Simulation summary

GGA-PBEsol run on Ta [Im-3m], randomly placed Cu atoms on Ta sites, 12.0 per 100 lattice sites finished: typical distance from Cu to the nearest Cu = 3.09 Å, typical distance from Cu to the nearest Ta = 2.73 Å, typical distance from Ta to the nearest Ta = 2.77 Å